Simulation summary

hydroxylated α-cristobalite SiO$_{2}$(101) with 4.9 single silanols per nm², reaction O-HfCl3* + MeOH → O-HfCl2(OMe)* + HCl (co-reactant's ligand exchange; following O-H* + HfCl4 → O-HfCl3* + HCl; the grafted Hf is bonded to one O and one OH of the surface), 1.63 nm² supercell
functional: transition-state theory on rev-vdW-DF2//r²SCAN+rVV10
remark: r2SCAN+rVV10 missed its lab check on barriers; the products lie above the transition state
log10 of the rate of crossing the barrier in s⁻¹ (from the gas at 1 Torr, per free site, 200 °C): 2.5
log10 of the rate of crossing the barrier in s⁻¹ (from the gas at 1 Torr, per free site, 300 °C): 2.2
log10 of the rate of crossing the barrier in s⁻¹ (from the gas at 1 Torr, per free site, 400 °C): 2.0
log10 of the rate constant of crossing the barrier in s⁻¹ (from the adsorbed state, 100 °C): 1.2
log10 of the rate constant of crossing the barrier in s⁻¹ (from the adsorbed state, 200 °C): 3.6
log10 of the rate constant of crossing the barrier in s⁻¹ (from the adsorbed state, 300 °C): 5.2

Si(100)-(2×1) slab, one OH plus one H per dimer, every OH on the same row side, etch step (*Si)2(*SiH)Si(OH) + HF(g) → (*Si)2SiF(OH) + *SiH2 (HF breaking the Si-Si dimer bond), 1.18 nm² supercell
functional: transition-state theory on rev-vdW-DF2//r²SCAN+rVV10
remark: r2SCAN+rVV10 missed its lab check on barriers; a higher saddle may lie on the way; a lower path may exist
log10 of the rate of crossing the barrier in s⁻¹ (from the gas at 1 Torr, per free site, 250 °C): -6.4
log10 of the rate of crossing the barrier in s⁻¹ (from the gas at 1 Torr, per free site, 600 °C): -2.6
log10 of the rate constant of crossing the barrier in s⁻¹ (from the adsorbed state, 25 °C): -14.3
log10 of the rate constant of crossing the barrier in s⁻¹ (from the adsorbed state, 250 °C): -2.5
log10 of the rate constant of crossing the barrier in s⁻¹ (from the adsorbed state, 600 °C): 3.9

otherwise H-covered Si(001)-2×1, reaction Si3H8(g) → Si2H5* + SiH3* (dissociative adsorption; Si2H5 goes to the Si atom and SiH3 to the Ge atom) at neighbouring atoms of two dimers in one row (bare Si and bare Ge), 2.36 nm² cell
functional: transition-state theory on HSE06-D3(BJ)//r²SCAN+rVV10
remark: r2SCAN+rVV10 missed its lab check on barriers; a lower path may exist
log10 of the rate of crossing the barrier in s⁻¹ (from the gas at 1 Torr, per free site, 400 °C): 3.6
log10 of the rate of crossing the barrier in s⁻¹ (from the gas at 1 Torr, per free site, 600 °C): 2.9
log10 of the rate of crossing the barrier in s⁻¹ (from the gas at 1 Torr, per free site, 800 °C): 2.5
log10 of the rate of crossing the barrier in s⁻¹ (from the gas at 1 Torr, per free site, 1000 °C): 2.3
log10 of the rate constant of crossing the barrier in s⁻¹ (from the adsorbed state, 400 °C): 9.2
log10 of the rate constant of crossing the barrier in s⁻¹ (from the adsorbed state, 600 °C): 9.8

bare a-HfO$_{2}$, ligand transfer O* + CCl4 → O-CCl3* + Cl*, which hands Cl to a top Hf atom (originally bonded to 5 O), 1.19 nm² supercell
functional: transition-state theory on HSE06-D3(BJ)//r²SCAN+rVV10
remark: not checked against measurements; a lower path may exist; one patch of a glass that a learned potential made
log10 of the rate of crossing the barrier in s⁻¹ (from the gas at 1 Torr, per free site, 150 °C): 2.6
log10 of the rate of crossing the barrier in s⁻¹ (from the gas at 1 Torr, per free site, 250 °C): 2.5
log10 of the rate of crossing the barrier in s⁻¹ (from the gas at 1 Torr, per free site, 350 °C): 2.5
log10 of the rate constant of crossing the barrier in s⁻¹ (from the adsorbed state, 150 °C): 2.8
log10 of the rate constant of crossing the barrier in s⁻¹ (from the adsorbed state, 250 °C): 4.7
log10 of the rate constant of crossing the barrier in s⁻¹ (from the adsorbed state, 350 °C): 6.1

H-terminated Ge(111) (one H per surface Ge atom), etch step (*Ge)3Ge(OH) + HF(g) → (*Ge)2GeF(OH) + *GeH (HF breaking the Ge-Ge back bond), cell area 1.25 nm²
functional: transition-state theory on RPBE//r²SCAN+rVV10
remark: r2SCAN+rVV10 missed its lab check on barriers; a structure isn't fully relaxed
log10 of the rate of crossing the barrier in s⁻¹ (from the gas at 1 Torr, per free site, 25 °C): -28.7
log10 of the rate of crossing the barrier in s⁻¹ (from the gas at 1 Torr, per free site, 250 °C): -15.1
log10 of the rate of crossing the barrier in s⁻¹ (from the gas at 1 Torr, per free site, 600 °C): -7.7

clean anatase TiO$_{2}$(101) surface, etch step Br2(g) → Br (on 1 O) + Br (on 1 Ti) (Br2 breaking its Br-Br bond), cell area 1.16 nm²
functional: transition-state theory on RPBE//r²SCAN+rVV10
remark: not checked against measurements; a lower path may exist
log10 of the rate of crossing the barrier in s⁻¹ (from the gas at 1 Torr, per free site, 25 °C): -23.5
log10 of the rate of crossing the barrier in s⁻¹ (from the gas at 1 Torr, per free site, 250 °C): -12.5
log10 of the rate of crossing the barrier in s⁻¹ (from the gas at 1 Torr, per free site, 600 °C): -6.4

Si(001) 2×1 surface, H-terminated away from the reaction site, with one C atom immediately beneath the site, reaction Si2H6(g) → SiH3* + SiH3* (dissociative adsorption) at the two atoms of one dimer (bare Si and bare Si), 2.36 nm² supercell
functional: transition-state theory on HSE06-D3(BJ)//r²SCAN+rVV10
remark: r2SCAN+rVV10 missed its lab check on barriers; a lower path may exist
log10 of the rate of crossing the barrier in s⁻¹ (from the gas at 1 Torr, per free site, 400 °C): 2.8
log10 of the rate of crossing the barrier in s⁻¹ (from the gas at 1 Torr, per free site, 600 °C): 2.7
log10 of the rate of crossing the barrier in s⁻¹ (from the gas at 1 Torr, per free site, 800 °C): 2.6
log10 of the rate of crossing the barrier in s⁻¹ (from the gas at 1 Torr, per free site, 1000 °C): 2.7
log10 of the rate constant of crossing the barrier in s⁻¹ (from the adsorbed state, 400 °C): 8.7
log10 of the rate constant of crossing the barrier in s⁻¹ (from the adsorbed state, 600 °C): 9.6

clean Si(001)-2×1, with one P atom just under the site, reaction SiH3CH3(g) → SiH2CH3* + H* (dissociative adsorption) at the two atoms of one dimer (bare Si and bare Si), 2.36 nm² cell
functional: transition-state theory on r²SCAN+rVV10
remark: this method missed its lab check on barriers
log10 of the rate of crossing the barrier in s⁻¹ (from the gas at 1 Torr, per free site, 400 °C): 3.2
log10 of the rate of crossing the barrier in s⁻¹ (from the gas at 1 Torr, per free site, 600 °C): 2.9
log10 of the rate of crossing the barrier in s⁻¹ (from the gas at 1 Torr, per free site, 800 °C): 2.7
log10 of the rate of crossing the barrier in s⁻¹ (from the gas at 1 Torr, per free site, 1000 °C): 2.6
log10 of the rate constant of crossing the barrier in s⁻¹ (from the adsorbed state, 400 °C): 10.1
log10 of the rate constant of crossing the barrier in s⁻¹ (from the adsorbed state, 600 °C): 10.6

H-covered Si$_{0.75}$Ge$_{0.25}$(001)-2×1, coherently strained to Si (−1.0% in-plane strain), reaction SiCl2(g) + H* → SiHCl2* (insertion in a surface bond) at a surface Si atom, 2.36 nm² supercell
functional: transition-state theory on rev-vdW-DF2//r²SCAN+rVV10
remark: not checked against measurements; one random arrangement of the alloy
log10 of the rate of crossing the barrier in s⁻¹ (from the gas at 1 Torr, per free site, 400 °C): 0.0
log10 of the rate of crossing the barrier in s⁻¹ (from the gas at 1 Torr, per free site, 600 °C): 0.4
log10 of the rate of crossing the barrier in s⁻¹ (from the gas at 1 Torr, per free site, 800 °C): 0.7
log10 of the rate of crossing the barrier in s⁻¹ (from the gas at 1 Torr, per free site, 1000 °C): 0.9
log10 of the rate constant of crossing the barrier in s⁻¹ (from the adsorbed state, 400 °C): 7.4
log10 of the rate constant of crossing the barrier in s⁻¹ (from the adsorbed state, 600 °C): 8.5

α-AlF$_{3}$(01$\bar{1}$2) with a single AlF$_{3}$ ad-unit, ligand transfer F* + SiCl4 → Cl* + SiFCl3, which hands Cl to the added Al atom (originally bonded to 5 F; already with 1 Cl in place of as many F), 1.92 nm² supercell
functional: transition-state theory on rev-vdW-DF2//r²SCAN+rVV10
remark: r2SCAN+rVV10 missed its lab check on barriers; a lower path may exist; the barrier may be largely the molecule's release from another site
log10 of the rate of crossing the barrier in s⁻¹ (from the gas at 1 Torr, per free site, 150 °C): -7.5
log10 of the rate of crossing the barrier in s⁻¹ (from the gas at 1 Torr, per free site, 250 °C): -5.8
log10 of the rate of crossing the barrier in s⁻¹ (from the gas at 1 Torr, per free site, 350 °C): -4.5
log10 of the rate constant of crossing the barrier in s⁻¹ (from the adsorbed state, 150 °C): -1.3
log10 of the rate constant of crossing the barrier in s⁻¹ (from the adsorbed state, 250 °C): 1.4
log10 of the rate constant of crossing the barrier in s⁻¹ (from the adsorbed state, 350 °C): 3.2

β-Si3N4(0001) with 6.0 NH2 and 6.0 NH per nm², reaction N-H* + AlMe3 → N-AlMe2* + CH4 (first ligand exchange), 1.50 nm² cell
functional: transition-state theory on r²SCAN+rVV10
remark: this method missed its lab check on barriers
log10 of the rate of crossing the barrier in s⁻¹ (from the gas at 1 Torr, per free site, 300 °C): 2.0
log10 of the rate of crossing the barrier in s⁻¹ (from the gas at 1 Torr, per free site, 400 °C): 1.6
log10 of the rate constant of crossing the barrier in s⁻¹ (from the adsorbed state, 100 °C): -1.7
log10 of the rate constant of crossing the barrier in s⁻¹ (from the adsorbed state, 200 °C): 1.3
log10 of the rate constant of crossing the barrier in s⁻¹ (from the adsorbed state, 300 °C): 3.3
log10 of the rate constant of crossing the barrier in s⁻¹ (from the adsorbed state, 400 °C): 4.7

($\bar{1}$11) face of β-ZrF$_{4}$, ligand transfer F* + SiHCl(CH3)2 → Cl* + SiHF(CH3)2, which hands Cl to a top Zr atom (originally bonded to 6 F), 1.80 nm² supercell
functional: transition-state theory on RPBE//r²SCAN+rVV10
remark: r2SCAN+rVV10 missed its lab check on barriers; the barrier may be largely the molecule's release from another site
log10 of the rate of crossing the barrier in s⁻¹ (from the gas at 1 Torr, per free site, 150 °C): -14.2
log10 of the rate of crossing the barrier in s⁻¹ (from the gas at 1 Torr, per free site, 250 °C): -11.4
log10 of the rate of crossing the barrier in s⁻¹ (from the gas at 1 Torr, per free site, 350 °C): -9.5

Al$_{2}$O$_{3}$(0001) (α phase, bare surface), etch step CHF3(g) → CF2 (near the surface, with no covalent bond to it) + F (on 1 Al) + H (on 1 O) (CHF3 breaking its C-F bond), 1.37 nm² supercell
functional: transition-state theory on ωB97M-V//r²SCAN+rVV10
remark: not checked against measurements
log10 of the rate of crossing the barrier in s⁻¹ (from the gas at 1 Torr, per free site, 250 °C): 3.1
log10 of the rate of crossing the barrier in s⁻¹ (from the gas at 1 Torr, per free site, 600 °C): 2.7
log10 of the rate constant of crossing the barrier in s⁻¹ (from the adsorbed state, 25 °C): 2.7
log10 of the rate constant of crossing the barrier in s⁻¹ (from the adsorbed state, 250 °C): 6.9
log10 of the rate constant of crossing the barrier in s⁻¹ (from the adsorbed state, 600 °C): 9.3

amorphous InGaZnO$_{4}$ surface with an OH density of 6.9 nm⁻², reaction O-SnMe3* + H2O → O-SnMe2(OH)* + CH4 (co-reactant's ligand exchange; following O-H* + SnMe4 → O-SnMe3* + CH4; the grafted Sn is bonded to one O of the surface), 1.16 nm² supercell
functional: transition-state theory on r²SCAN+rVV10
remark: this method missed its lab check on barriers; a lower path may exist; one patch of a glass that a learned potential made
log10 of the rate of crossing the barrier in s⁻¹ (from the gas at 1 Torr, per free site, 100 °C): -8.0
log10 of the rate of crossing the barrier in s⁻¹ (from the gas at 1 Torr, per free site, 200 °C): -5.9
log10 of the rate of crossing the barrier in s⁻¹ (from the gas at 1 Torr, per free site, 300 °C): -4.6
log10 of the rate of crossing the barrier in s⁻¹ (from the gas at 1 Torr, per free site, 400 °C): -3.6
log10 of the rate constant of crossing the barrier in s⁻¹ (from the adsorbed state, 100 °C): -8.0
log10 of the rate constant of crossing the barrier in s⁻¹ (from the adsorbed state, 200 °C): -3.7